We ran r²SCAN on the (101) surface of Ni4FeS4 (space group I-42m) (ending in S over Ni, S and NiFe) and found that its work function Φ is 5.5 eV.
We ran r²SCAN on the (201) surface of BaAuGa (space group P213) (ending in Au over Au and BaGa) and found that its work function Φ is 3.0 eV.
When the Ti2VIr (011) surface (space group #40) (terminated by a half layer of Ti over TiVIr) is calculated with r²SCAN, the work function Φ is 3.8 eV.
We ran r²SCAN+rVV10 on the Tb5Sb3 (0001) surface (space group #193) (terminated by a half layer of Tb over Tb3Sb3) and found that its work function Φ is 2.8 eV.
We ran r²SCAN on the CaMg4Au (100) surface (space group #51) (terminated by a half layer of Mg over Mg and CaMgAu) and found that its work function Φ is 3.3 eV.
When the BaPt2P (101) surface (space group #141) (terminated by Ba over P) is calculated with r²SCAN+rVV10, the work function Φ is 2.4 eV.
We ran r²SCAN on the MnIr5Al4 (100) surface (space group #123) (terminated by 5 Ir over MnAl4) and found that its work function Φ is 4.7 eV.
When the La2IrPdAs2O2 (102) surface (space group #115) (terminated by PdO over As) is calculated with r²SCAN, the work function Φ is 3.3 eV.
We ran r²SCAN on the TiW3 (001) surface (space group #123) (terminated by 2 W over TiW) and found that its work function Φ is 4.1 eV.
We ran r²SCAN on the (100) surface of Fe3B2 (space group P4/mbm) (ending in Fe over B) and found that its work function Φ is 4.7 eV.
We ran r²SCAN on the Y3Ag2Al7 (01-12) surface (space group #166) (terminated by AgAl2 over Y) and found that its work function Φ is 3.8 eV.
When the Zr8N7 (100) surface (space group #12) (terminated by 3 N over 4 Zr) is calculated with r²SCAN, the work function Φ is 5.2 eV.
We ran r²SCAN on the Ta2Se3 (10-1) surface (space group #11) (terminated by Se over Se and Se) and found that its work function Φ is 4.6 eV.
When the LaCr4Al8 (101) surface (space group #139) (terminated by LaCr2Al2 over Al) is calculated with r²SCAN, the work function Φ is 3.6 eV.
We ran r²SCAN on the Ag2Zn2F7 (111) surface (space group #227) (terminated by 3 F over AgZn3) and found that its work function Φ is 6.6 eV.
When the La5N4F (013) surface (space group #71) (terminated by La over N, La and N) is calculated with r²SCAN, the work function Φ is 2.9 eV.